## Si: silicon with 3 N added and 1 Si removed, in charge state +1, structure b23367
PBEsol results
energy relative to the initial configuration: -1.34 eV